Within SevenNet-l3i5 (machine-learned potential), WCoGe (tungsten cobalt germanide) (space group Pnma) (remark: doubtful: it relaxed to a cell whose proportions differ from the given one's by over 8%) is found to have a lowest optical phonon at the zone centre (negative if imaginary) of 66.26 cm⁻¹.

Within DFT (PBEsol), RhAg6 intermetallic (space group I4/mmm) is found to have a lowest optical phonon at the zone centre (negative if imaginary) of 49.44 cm⁻¹.

Ag8Co intermetallic (space group I4/mmm) was studied in EAM (force field) (remark: not the ground state), where its lowest optical phonon at the zone centre (negative if imaginary) equals 86.26 cm⁻¹.

hexagonal potassium bismuthide (space group P63/mmc) (at 2 GPa) was studied in DFT (PBEsol), where its lowest optical phonon at the zone centre (negative if imaginary) equals 26.64 cm⁻¹.

Within rVV10, TaSn2S2Se4 (space group Cm) is found to have a lowest optical phonon at the zone centre (negative if imaginary) of 41.76 cm⁻¹.

Within SevenNet-l3i5 (machine-learned potential), Fe3NiSi4 (iron nickel silicide) (space group R3) is found to have a lowest optical phonon at the zone centre (negative if imaginary) of 133.7 cm⁻¹.

FeCo3N (iron cobalt nitride) (space group Pm-3m) was studied in DFT-LDA, where its lowest optical phonon at the zone centre (negative if imaginary) equals 121.2 cm⁻¹.

AgHBr2 (space group I4/mcm) was studied in WC, where its lowest optical phonon at the zone centre (negative if imaginary) equals 10.03 cm⁻¹.